Computed values

Formula, Space group, System, Theory, Remark, Rigid ΔW_sep per Pt atom (doped minus pure crystal) [eV], Maximum traction under rigid separation (estimated at the r2SCAN peak-traction opening) [GPa], "Relative change in maximum cleavage stress with respect to the pristine crystal, estimated at the separation where the r²SCAN traction peaks [%]"
cubic titanium nitride, Fm-3m, "(100) cleavage through a layer of substitutional Pt on Ti sites, Pt coverage 2.79 nm⁻², i.e. 1 per 4 surface primitive cells, neutral supercell, 2.12 Å interplanar spacing at the cut, both fracture faces terminated by Ti and N", PBEsol on rescaled r2SCAN geometries, not checked against measurements, -1.38, 26.1, -22.3